Calculated properties

As8 Ba3 Fe8 in P4/mmm, no. 123 was studied in r2SCAN, where its density equals 5.69 g/cm^3, its decomposition energy (negative if stable) equals 20 meV atom⁻¹, its cohesive energy equals 4.03 eV atom⁻¹ and its total density of states (TDOS) at E_F equals 0.43 per eV per atom.
Within HSE06, Cs2AgAs in Cmcm is found to have a calculated E_g (direct) of 1.66 eV.
Te1 Ti1 V1 in F-43m, no. 216 was studied in PBE, where its largest local moment equals 1.70 μ_B, its spontaneous magnetization equals 0.57 T, its magnitude of the spin polarization at the Fermi level equals 99 % and its magnetic energy difference ΔE = E_other − E_FM (lowest-energy other order) equals 40 meV per magnetic atom.
Fe1 O6 Ru1 Sr2 in P4/mmm, no. 123 was studied in r2SCAN, where its largest local moment equals 3.74 μ_B, its spontaneous magnetization equals 0.00 T and its magnetic energy difference ΔE = E_other − E_FM (lowest-energy other order) equals -84 meV per magnetic atom.
Se4 Ta1 Tl3 in I-43m, no. 217 was studied in PBE, where its ΔH_f equals -0.60 eV atom⁻¹.
Within r2SCANh, Mg4 Si1 Te6 in Cc, no. 9 is found to have a calculated E_g of 1.59 eV.
Mg1 Mn1 Te2 in P-4m2, no. 115 was studied in r2SCAN+rVV10, where its V/N equals 32.1 Å³/atom.
VMoO5 in P4/n was studied in r2SCAN+U, where its density equals 4.01 g/cm^3 and its decomposition energy (negative if stable) equals -8 meV atom⁻¹.
Within PBE, TiMnFe in Cmcm is found to have a V/N of 12.5 Å³/atom.
Within PBE, monoclinic K3YF6 is found to have a calculated E_g (direct) of 6.54 eV.
Sr2BN2Br in R-3m was studied in HSE06, where its ΔH_f equals -1.48 eV atom⁻¹.
B1 Co1 in P213, no. 198 was studied in PBE, where its B_0 equals 284 GPa.
In1 Mn1 O6 Os1 in P-421m, no. 113 was studied in r2SCAN, where its largest local moment equals 2.43 μ_B, its spontaneous magnetization equals 0.00 T and its magnetic energy difference ΔE = E_other − E_FM (lowest-energy other order) equals -107.2 meV per magnetic atom.
Within r2SCAN+U, MnHAsO3 in P-1 is found to have a V/N of 14.9 Å³/atom.
Within r2SCAN, Cs3 Nb1 O6 in P1, no. 1 is found to have a net magnetic moment μ of 0.00 Bohr magnetons per atom.
orthorhombic LaTaO4 was studied in r2SCAN+rVV10, where its B_0 equals 147 GPa.